Calculated properties

With r²SCAN with HSE06 band edges, we obtain for interstitial N (Nᵢ) in monoclinic hafnium dioxide (remark: a lower state may be missing; the guest may have taken a host atom's site; the host's gap may be too narrow) a transition level ε(-1/-3) measured from the VBM of 3.39 eV and a transition level ε(-1/-3) measured down from the CBM of 2.30 eV. Calculations on the Cl–vacancy complex (Cl_{C}–V_{C}) in 4H-carborundum (on the hexagonal site of C and the hexagonal site of C, net spin 1 μB at charge 0 and 0 μB at charge -1) with DD-r²SCAN yield an acceptor ionization energy (0/-1) of 3.01 eV and a transition level ε(0/-1) measured down from the CBM of 0.50 eV. With HSE06, we obtain for N on O's site in amorphous InGaZnO4 (cooled at 3 K/ps) (at an O site originally bonded to Ga at 1.84 Å, Ga at 1.86 Å, In at 2.20 Å) (remark: a learned potential made the glass; not checked against measurements, and a related check on crystals missed; one site in one model; includes a lasting rearrangement of the glass) a transition level ε(+1/-1) measured from the VBM of 1.48 eV. With r²SCAN with HSE06 band edges, we obtain for Si at the N position (Si_{N}) in aluminium nitride (AlN) (remark: may be too deep; the host's gap may be too narrow; this method missed its lab check) a transition level ε(+2/+1) measured from the VBM of 1.75 eV and a transition level ε(+2/+1) measured down from the CBM of 3.84 eV.